DFT results

| compound | case | theory | remark | result |
|---|---|---|---|---|
| amorphous HfO2 surface with OH at an areal density of 6.7 nm⁻² | O atom (bonded to N) of intact adsorbed N2O, coverage = 0.84/nm2 | r2SCAN ΔSCF on r2SCAN+rVV10 geometries | its lab check passed, but had no case like this; one small patch, and a learned potential made the glass; less sure, as electrons probably drifted into a level that the hole pulls down | core-level O 1s binding energy (from the vacuum level of the adsorbate-free surface, calibrated to one measured line) 540.17 eV; core-level O 1s binding-energy shift (relative to the substrate's own line) 5.82 eV; final-state (screening) part of the O 1s shift (relative to the substrate's own line) 1.53 eV |
| (101)-oriented α-cristobalite SiO2 with a single-silanol surface concentration of 4.9 × 10¹⁴ cm⁻² | surface O atom (bonded to H and Si, and to Hf of the adsorbate; level with the adsorbate-free surface's top heavy atom) beside the adsorbed product of the step O-Hf(OiPr)3* + H2O → O-Hf(OH)(OiPr)2* + iPrOH (earlier: Hf(OiPr)4 monomer binds at O-H and loses OiPr as iPrOH), coverage = 0.61/nm2 | r2SCAN ΔSCF on r2SCAN+rVV10 geometries | its lab check passed, but had no case like this; the product may have lower forms | core-level O 1s binding energy (from the vacuum level of the adsorbate-free surface, calibrated to one measured line) 539.42 eV; core-level O 1s binding-energy shift (relative to the substrate's own line) 1.44 eV; initial-state part of the O 1s shift (relative to the substrate's own line) 1.21 eV; final-state (screening) part of the O 1s shift (relative to the substrate's own line) 0.23 eV |
| amorphous Al2O3 with 7.2 OH per nm² | O atom (in C2F3O2; bonded to C; accepting 2 H bonds from O) of reacted CF3COOH (split into C2F3O2 (on Al) and H (on O)), coverage 0.90 per nm² | PBEsol ΔSCF on r2SCAN+rVV10 geometries | its lab check passed, but had no case like this; one small patch, and a learned potential made the glass; the surface is metastable, as it has a lower form; other products may be lower | core-level O 1s binding energy (from the vacuum level of the adsorbate-free surface, calibrated to one measured line) 537.78 eV; core-level O 1s binding-energy shift (relative to the substrate's own line) 1.74 eV |